Computed values

compound; symmetry; method; result
triclinic La₂GeO₄(CO₃); #2; r2SCAN shifted to the HSE06 gap; "n(0) 1.83; high-frequency dielectric constant 3.35; real refractive index (589 nm) 1.85; long-wavelength refractive-index anisotropy 0.079; birefringence at a wavelength of 589 nm 0.082; Abbe no. 52"
cubic MnFe₃; #225; r2SCAN meta-GGA; "interband contribution to ε2 at 3 eV 13; interband contribution to ε2 at 5 eV 6.6"
monoclinic CdGaCl₅; #15; r2SCAN+rVV10; "electron effective mass me* at 4° from the (001) normal 0.33 mₑ; effective mass mn* for electrons 4° away from the a axis 0.44 mₑ; electron effective mass along [010] 0.55 mₑ"
ScNiIr2B; P4/mmm; r2SCAN meta-GGA; density of states at the Fermi level 0.12 per eV per atom
triclinic C₁₂H₁₁BrO₄; #2; HSE06 hybrid DFT; "theoretical minimum direct band gap 2.77 eV; theoretical band gap with SOC 2.77 eV"
hexagonal ZrCu₅; #191; r2SCAN meta-GGA; "interband contribution to ε2 at 0.5 eV 74; interband contribution to ε2 at 0.75 eV 61; interband contribution to ε2 at 1 eV 48; interband contribution to ε2 at 1.25 eV 37; interband contribution to ε2 at 1.5 eV 23; interband contribution to ε2 at 2 eV 19"
monoclinic CuPdSe₄; #12; r2SCAN meta-GGA; "width of the photon-energy range with hyperbolic dispersion 0.00 eV; mean imaginary part of the interband dielectric function from 800 to 2500 nm 56"
tetragonal Li₂BeBr₄; #121; r2SCAN+rVV10; "conduction-band density-of-states effective mass 0.38 mₑ; electron effective density of states (Nc) at room temperature 6e+18 cm⁻³; energy offset of the second conduction band from the first 0.28 eV; effective mass of holes 4.1 mₑ; density-of-states mass md* for holes 9.5 mₑ; effective density of states in the valence band at room temperature 7.4e+20 cm⁻³"
monoclinic Ni₄Rh₃Ir; #12; r2SCAN meta-GGA; C46 10.5 GPa
orthorhombic RhAl₆; #63; r2SCAN meta-GGA; "mean Bader basin volume V_Bader of Rh 35.2 Å3; mean Bader basin volume V_Bader of Al 12.3 Å3"
monoclinic Na₃FeSiO₄(CO₃); #11; HSE06 hybrid DFT; "largest absolute integrated magnetization in any Fe atomic sphere 3.98 μB; largest absolute integrated magnetization in any O atomic sphere 0.12 μB"
SrPdCu2Ga; Imm2; r2SCAN meta-GGA; product of resistivity and electron mean free path along the least favourable axis 20.3 ×10⁻¹⁶ Ω m²
orthorhombic K₂CuF₄; #64; r2SCAN+U; "Cu quadrupolar coupling magnitude 120 MHz; frequency of the uppermost Cu NQR line 60.2 MHz"
tetragonal Cs₂KTaPo₄; #121; r2SCAN+rVV10 shifted to the HSE06 gap; "theoretical onset–gap separation (E_onset − E_gap) 0.02 eV; photon energy hν at the 10 per micron onset of direct absorption 2.27 eV; absorption coefficient at 589 nm from direct transitions 6.8 per μm; theoretical maximum power conversion efficiency of a 0.5 μm thick solar cell from direct absorption 26.7 %"
Cr5Rh6Cu; Immm; r2SCAN meta-GGA; net spin moment 0.00 Bohr magnetons per atom
TbPtGe2; Immm; r2SCAN meta-GGA; "partial DOS of Tb 5d states at EF per eV and Tb atom 0.39; partial DOS of Pt 5d states at EF per eV and Pt atom 0.15; partial DOS of Ge 4s states at EF per eV and Ge atom 0.029; partial DOS of Ge 4p states at EF per eV and Ge atom 0.19"
cubic Sc₄Ir₇Ge₆; #229; r2SCAN meta-GGA; theoretical band gap with SOC 0.00 eV
tetragonal Na₆SnO₅; #107; r2SCAN meta-GGA; "hole eff. mass (ab plane) 3.3 mₑ; hole mass parallel to the c-axis 9.6 mₑ"
monoclinic UBr₂Cl₂; #12; r2SCAN+rVV10; largest spin magnetic moment in an atom-centered sphere 1.92 μB
Ca3CuAl3; C2/m; r2SCAN meta-GGA; "mean Bader basin volume V_Bader of Ca 16.1 Å3; mean Bader basin volume V_Bader of Cu 29.3 Å3; mean Bader basin volume V_Bader of Al 31.7 Å3"
cubic LiTaCoGa; #216; r2SCAN+SOC; "valence-band spin splitting 160 meV; conduction-band spin splitting 0.00 meV; spin-splitting parameter α of the conduction band 0.07 eV Å"
tetragonal La₂SbO; #129; r2SCAN+rVV10; "unscreened intraband plasma energy 3.28 eV; minimum principal-axis bare plasma energy ħω_p,min 1.29 eV; lowest plasmon energy 11.64 eV; total solar absorptance of an opaque surface 65 %; daylight transmittance of a 10 nm film 53 %; width of the photon-energy range with hyperbolic dispersion 0.40 eV"
monoclinic KLiPuCl₅; #15; r2SCAN+rVV10 shifted to the HSE06 gap; "photon energy hν at the 1 per micron onset of direct absorption 3.84 eV; theoretical onset–gap separation (E_onset − E_gap) 0.32 eV; photon energy hν at the 10 per micron onset of direct absorption 6.22 eV; absorption coefficient at 589 nm from direct transitions 0.00 per μm; theoretical maximum power conversion efficiency of a 0.5 μm thick solar cell from direct absorption 0.5 %"
tetragonal Ba₂CrHfO₆; #139; r2SCAN+U; "Néel transition temperature 36 K; magnetic ordering temperature in the mean-field approximation 49 K; paramagnetic Curie temperature θp -52 K; magnon bandwidth 15 meV; spin-wave velocity vsw (maximum) 7.6 km s⁻¹; spin-wave velocity along the slowest direction 5.3 km s⁻¹"